Calculated properties

HSE run on As2 Cs1 O8 Ta1 (space group No. 12) (remark: doubtful: two programs disagree under PBEsol) finished: electron band mass = 1.05 mₑ
DFT-LDA run on Mg1 Se5 Zn4 (space group No. 82) finished: electron band mass = 0.09 mₑ
rMS-RPBEl run on La2 Mg1 O6 Si1 (space group No. 87) finished: electron band mass = 0.61 mₑ
HLE16 run on BaSrLaFeO6 (space group F-43m) (remark: not the ground state; doubtful) finished: electron band mass = 0.40 mₑ
r²SCAN run on Bi1 Lu1 O3 (space group No. 62) finished: electron band mass = 0.70 mₑ
r2SCAN+rVV10 run on Cd1 Cl2 O1 Pb1 (space group No. 14) finished: electron band mass = 0.70 mₑ
EV93 run on Ca1 O3 Pt1 (space group No. 182) (remark: doubtful) finished: electron band mass = 1.96 mₑ
vdW-DF-cx run on Mg6 Se5 Te1 (space group No. 12) (remark: doubtful) finished: electron band mass = 0.28 mₑ
HSE run on Cs2 Hg1 K2 Sb2 (space group No. 166) finished: electron band mass = 0.28 mₑ
BEEF-vdW run on Rh2P2SeS (space group P21) (remark: doubtful) finished: electron band mass = 0.55 mₑ
GGA-PBEsol run on La4InGa3O12 (space group P-1) finished: electron band mass = 0.53 mₑ
MS0 run on La1 O6 Sr2 Ta1 (space group No. 12) finished: electron band mass = 0.81 mₑ
GGA-PBEsol run on As1 Na1 Sr1 (space group No. 216) finished: electron band mass = 0.17 mₑ
mBEEF run on Pb2Cd2SnSe5 (space group R-3m) finished: electron band mass = 0.19 mₑ
r²SCAN run on Al2 N1 P1 (space group No. 8) finished: electron band mass = 0.41 mₑ
MS1 run on Se3 Sn2 Sr1 (space group No. 26) finished: electron band mass = 0.17 mₑ
r2SCAN+D3(BJ) run on As2 S2 Se1 (space group No. 14), 2D form, layer count 2 finished: electron band mass = 1.06 mₑ
r²SCAN run on Ba3 La4 O9 (space group No. 146) finished: electron band mass = 0.65 mₑ
HSE03+SOC run on Bi1 O4 Se2 Y3 (space group No. 38) finished: electron band mass = 0.90 mₑ
TASK run on Bi2 S3 Sb2 Te3 (space group No. 10) finished: electron band mass = 0.32 mₑ
GGA-PBEsol run on Cu3 Na3 P2 S1 Se7 (space group No. 1) finished: electron band mass = 0.21 mₑ
r²SCAN run on Cs2 Se1 Sn1 Te3 Zn1 (space group No. 8) finished: electron band mass = 0.52 mₑ
DFT-LDA run on Al2 Ga1 In1 S6 (space group No. 146) finished: electron band mass = 0.15 mₑ
r²SCAN run on Ca2 O10 Pb3 Ti1 (space group No. 2) finished: electron band mass = 0.33 mₑ